DFT results

Calculations on the (10-10) surface of Sc2Zn3Al (space group P63/mmc) (9.1 Å film) with r2SCAN yield a workfunction of 3.52 eV.
With LDA, we obtain for a thin (001)-oriented layer of ScTiSi (~7 Å thick, indexed on the ordered crystal's axes, outermost Sc replaced by Y) a workfunction of 2.83 eV.
With PBEsol, we obtain for the rhombohedral Au4In2Sb(10-11) surface (space group R-3m, No. 166) (9.4-Å-thick slab) a workfunction of 4.58 eV.
Calculations on a thin (100)-oriented layer of CaAgCuSi2 (about 8 Å thick, with cadmium in place of the outermost silver) with HSE06 yield a workfunction of 4.01 eV.